formula, symmetry, functional, remark, result
Ni₆Ir₂Ge, P1̄, r2SCAN, -, closest Ni–Ge contact distance 2.44 Å; nearest-neighbour spacing d(Ni–Ni) 2.45 Å; closest Ni–Ir contact distance 2.49 Å; closest Ir–Ge contact distance 2.52 Å
Ba₂Pd₂Zn, C2/c, r2SCAN, "metallic, and in good metals electrons carry most of the heat", ratio of bulk modulus to shear modulus 2.79; longitudinal sound velocity 3.03 km/s; transverse sound velocity 1.49 km/s; average sound speed v_avg 1.67 km/s; Debye temperature θD 167 K; minimum phonon thermal conductivity 0.38 W m-1 K-1
CaBiSe₂F, P4/nmm, r²SCAN+rVV10, -, stiffness matrix element C11 114 GPa; stiffness matrix element C12 47.6 GPa; stiffness matrix element C13 33.7 GPa; stiffness matrix element C33 74.1 GPa; stiffness matrix element C44 9.4 GPa; stiffness matrix element C66 59.6 GPa
ZnSbF₅, P2₁/c, r2SCAN, -, electron m* (∥ b) 0.79 m_0; me* along c 0.80 m_0; me* (⊥ bc) 0.95 m_0
PSF₃, P2₁/c, r²SCAN+rVV10 shifted to the HSE06 gap, -, long-wavelength index of refraction 1.58; ε∞ 2.49; real part of the complex refractive index at 589 nm 1.60; optical birefringence (λ → ∞) 0.188; birefringence at 589 nm 0.204; Abbe value 43
Cs₃DyY₂S₆, C2/m, HSE06, 4f levels left out, calculated minimum direct band gap 3.38 eV
Sr₂Pt₃CuSi₄, P4̄m2, r2SCAN, -, product of resistivity and electron mean free path along the least favourable axis 33.8 ×10⁻¹⁶ Ω m²
Ba₅Ga₅Bi, P6̄m2, r2SCAN, -, Ba 5d PDOS at EF (states/eV/Ba atom) 0.30; Ga 4s PDOS at EF (states/eV/Ga atom) 0.022; Ga 4p PDOS at EF (states/eV/Ga atom) 0.15; Bi 6s PDOS at EF (states/eV/Bi atom) 0.008; Bi 6p PDOS at EF (states/eV/Bi atom) 0.022